Calculated properties

cleavage of CH₂N(CH₂)CHCH* into CH₂NCH₂* and C₂H₂* on δ-Ni₂Si(100) terminated by Ni (axis convention b < a < c) by RPBE//rev-vdW-DF2 (remark: not checked against measurements) -> reaction energy (each species adsorbed separately) -0.10 eV
clean Si(001)-2×1, strained by +1.5% in its plane, reaction SiH3CH3(g) → SiH2CH3* + H* (dissociative adsorption) at the two atoms of one dimer (bare Si and bare Si), 2.44 nm² cell by r2SCAN+rVV10 (remark: this method missed its lab check on barriers) -> activation barrier (from the adsorbed state) 0.23 eV, transition-state energy (relative to the separated reactants) -0.35 eV, reverse barrier 2.02 eV